First-principles data

With GGA-PBE, we obtain for TaMoCo2 (Cmmm) (strained +1.2% in shear between [001] and [100]) a strain energy E_s of 0.156 meV atom⁻¹ and a shearing stress (τ) of 0.286 GPa.
Calculations on HfZr3O8 (Pmm2) (under biaxial strain of -0.8% in the (100) plane) with PET-MAD-S 1.6+D3(BJ) (machine-learned potential) yield a strain energy E_s of 1.383 meV atom⁻¹ and an average in-plane normal stress (+ tensile, − compressive) of -2.559 GPa.
With SevenNet-l3i5+D3(BJ) (machine-learned potential), we obtain for GeC (P3m1) (-4.5% biaxial strain in the (0001) plane, other dimensions held) a strain energy E_s of 81.92 meV atom⁻¹ and an average in-plane normal stress (+ tensile, − compressive) of -27.44 GPa.
With LDA, we obtain for Ru5Ir (P-6m2) (+1.6% strain applied along the [1-100] axis) a strain energy E_s of 5.694 meV atom⁻¹ and a tension-positive uniaxial stress of 8.542 GPa.
Calculations on Hf3NbO8 (Amm2) (under uniaxial strain of -3% in the [010] direction, other dimensions fixed) with GGA-PBEsol (remark: doubtful) yield a strain energy E_s of 13.13 meV atom⁻¹.
With GGA-PBE, we obtain for WMoN2 (Pnnm) (under biaxial strain of -1.6% in the (001) plane) (remark: doubtful) a strain energy E_s of 12.01 meV atom⁻¹.
With MACE-MPA-0 (machine-learned potential), we obtain for VHfCN (P4/mmm) (under biaxial strain of -1% in the (001) plane) a strain energy E_s of 4.076 meV atom⁻¹ and an average in-plane normal stress (+ tensile, − compressive) of -6.227 GPa.
With PBE+D3, we obtain for Mg3PAs (Pmm2) (under biaxial strain of +1% in the (001) plane) a strain energy E_s of 1.837 meV atom⁻¹ and an average in-plane normal stress (+ tensile, − compressive) of 1.161 GPa.